Calculated properties

compound, symmetry, system, theory, remark, result
2H-copper aluminum oxide, -, "substitutional Ta on the Cu site, 25% Ta", TASK, "doubtful: the moment doesn't fit the electron count, so bands are partly filled on this k-mesh", cell spin magnetic moment 0.766 μ_B; max. atomic spin moment m_s 0.472 μ_B
AsITe, "P21/m, no. 11", "neutral As-site vacancy, 24-atom cell", r²SCAN+D3(BJ), "doubtful: the moment doesn't fit the electron count, so bands are partly filled on this k-mesh", cell spin magnetic moment 0.793 μ_B; max. atomic spin moment m_s 0.117 μ_B
Ga4Se3Te, "Pmn21, no. 31", "substitutional Ge on the Ga site (site 3 of 4), 1 in 16", r²SCAN+rVV10, doubtful, cell spin magnetic moment 0.339 μ_B; max. atomic spin moment m_s 0.064 μ_B
Cd3Se2Te, P31m, "Sb substituting for Cd (next to 4 Se), 1 in 18", DFT-PBEsol, "doubtful: the moment doesn't fit the electron count, so bands are partly filled on this k-mesh", cell spin magnetic moment 0.750 μ_B; max. atomic spin moment m_s 0.186 μ_B
AlLu2O6Sc, "R3, no. 146", "substitutional Pb on the Sc site, 1 in 4", DFT (LDA), -, cell spin magnetic moment 0.925 μ_B; max. atomic spin moment m_s 0.215 μ_B
HgI2Pb2S2, "C2/m, no. 12", "neutral Pb-site vacancy, 35-atom cell", DFT (LDA), doubtful, cell spin magnetic moment 0.253 μ_B; max. atomic spin moment m_s 0.096 μ_B
NbVO5, Pnma, "Zr substituting for Nb, 1 in 4", r²SCANh, doubtful, cell spin magnetic moment 1 μ_B
Ta2VO6, P42/mnm, "Ge substituting for O (site 1 of 2), 1 in 24", OFR2, not the ground state, cell spin magnetic moment 12 μ_B; max. atomic spin moment m_s 2.443 μ_B
Ba2CdSe2F2, P-4m2, "neutral Ba vacancy, 28-atom cell", vdW-DF, doubtful, cell spin magnetic moment 0.010 μ_B; max. atomic spin moment m_s 0.002 μ_B
Ba2O5W, "Pnma, no. 62", "substitutional Ru on the W site, 1 in 4", r²SCAN+D3(BJ), -, cell spin magnetic moment 2 μ_B; max. atomic spin moment m_s 1.048 μ_B
2H-tungsten ditelluride, -, "substitutional Ru on the W site, 25% Ru", r²SCAN+rVV10+SOC, "doubtful: the moment doesn't fit the electron count, so bands are partly filled on this k-mesh", cell spin magnetic moment 0.955 μ_B; max. atomic spin moment m_s 0.646 μ_B; magnitude of the largest atomic orbital magnetic moment 0.022 μ_B
Ge2O8TiZr, "Cm, no. 8", "neutral Ge-site vacancy (6-fold site), 36-atom cell", HLE17, doubtful, cell spin magnetic moment 2 μ_B; max. atomic spin moment m_s 0.816 μ_B
hexagonal molybdenum ditelluride, -, "substitutional Sn on the Mo site, 1 in 8", BEEF-vdW, doubtful, cell spin magnetic moment 0.401 μ_B; max. atomic spin moment m_s 0.103 μ_B
thortveitite-type indium germanate, "C2/m, no. 12", "substitutional Mo on the In site, 1 in 6", DFT-PBEsol, -, cell spin magnetic moment 2.926 μ_B; max. atomic spin moment m_s 1.666 μ_B
Ba3SiO5, P-43m, "Al substituting for Si, 1 in 4", AM05, -, cell spin magnetic moment 1 μ_B; max. atomic spin moment m_s 0.219 μ_B
VTe2H, R3m, "neutral H vacancy, 28-atom cell", rVV10, -, cell spin magnetic moment 1 μ_B; max. atomic spin moment m_s 0.283 μ_B
FeK2NaO3, "Cmme, no. 67", "substitutional As on the O site (next to 1 Fe), 1 in 12", DFT-PBEsol, -, cell spin magnetic moment 1 μ_B; max. atomic spin moment m_s 3.399 μ_B
Mg2AlBiO6, R3, "neutral Bi vacancy, 40-atom cell", DFT-PBEsol, -, cell spin magnetic moment 5 μ_B; max. atomic spin moment m_s 0.607 μ_B
Cr6MgP4, "P-6m2, no. 187", "neutral Cr-site vacancy (4-fold site), 33-atom cell", DFT-PBEsol, doubtful, cell spin magnetic moment 2.484 μ_B
C, Fd-3m, "Be substituting for C, 1 in 54", DFT-PBEsol, doubtful, cell spin magnetic moment 0.299 μ_B; max. atomic spin moment m_s 0.043 μ_B
Ge2N2O, "Cmc21, no. 36", "substitutional In on the Ge site, 1 in 16", DFT-PBEsol, -, cell spin magnetic moment 1 μ_B; max. atomic spin moment m_s 0.185 μ_B
ScCu4In3O8, P2/m, "P substituting for O (site 2 of 4), 1 in 16", r²SCAN+rVV10, -, cell spin magnetic moment 1 μ_B; max. atomic spin moment m_s 0.184 μ_B
monoclinic lanthanum tantalate, -, "substitutional C on the O site (site 3 of 4), 6.25% C", vdW-DF-cx, -, cell spin magnetic moment 2 μ_B; max. atomic spin moment m_s 0.667 μ_B
KInBr3, P-3, "Si substituting for In (site 2 of 2), 1 in 8", DFT-PBEsol, "doubtful: the moment doesn't fit the electron count, so bands are partly filled on this k-mesh", cell spin magnetic moment 0.820 μ_B; max. atomic spin moment m_s 0.169 μ_B
KNaO4Zn3, "Cm, no. 8", "neutral Na-on-Zn antisite (site 2 of 3), 27-atom cell", LC-ωPBE, -, cell spin magnetic moment 1 μ_B; max. atomic spin moment m_s 0.707 μ_B
Ga3P2As, P63mc, "Cd substituting for Ga (next to 1 As and 3 P), 1 in 24", TASK, "doubtful: the moment doesn't fit the electron count, so bands are partly filled on this k-mesh", cell spin magnetic moment 0.553 μ_B; max. atomic spin moment m_s 0.054 μ_B
BaCoS2O8, R-3, "neutral Ba vacancy, 48-atom cell", HLE16, "doubtful: the moment doesn't fit the electron count, so bands are partly filled on this k-mesh", cell spin magnetic moment 6.838 μ_B; max. atomic spin moment m_s 2.796 μ_B
BiHO6Se2, "Cmc21, no. 36", "substitutional Ge on the Bi site, 1 in 4", vdW-DF2, "doubtful: the moment doesn't fit the electron count, so bands are partly filled on this k-mesh", cell spin magnetic moment 0.500 μ_B; max. atomic spin moment m_s 0.137 μ_B
HgMnTe2, "R-3m, no. 166", "substitutional In on the Hg site, 1 in 7", DFT-HSE06, -, cell spin magnetic moment 23.75 μ_B; max. atomic spin moment m_s 4.087 μ_B
NbO8Sc2Ta, "C2, no. 5", "neutral Sc-site vacancy (site 1 of 2), 24-atom cell", DFT-PBEsol, -, cell spin magnetic moment 3 μ_B; max. atomic spin moment m_s 0.559 μ_B
BaHfN2, "P4/nmm, no. 129", "substitutional Si on the N site (6-fold site), 1 in 16", DFT (LDA), "doubtful: the moment doesn't fit the electron count, so bands are partly filled on this k-mesh", cell spin magnetic moment 0.556 μ_B; max. atomic spin moment m_s 0.103 μ_B
Mo3S5Se, "P3m1, no. 156", "substitutional Bi on the Mo site (site 2 of 3), 1 in 12", TASK, doubtful, cell spin magnetic moment 0.134 μ_B; max. atomic spin moment m_s 0.040 μ_B